First-principles data

When Sr14Sn3As12 in R3 is calculated with r²SCAN and r²SCAN+rVV10, the largest linear electro-optic coefficient is 2.57 pm/V, the max. electro-optic FOM (n³r) is 75.1 pm/V and the maximum n³r/ε with ε along the applied field is 3.84 pm/V.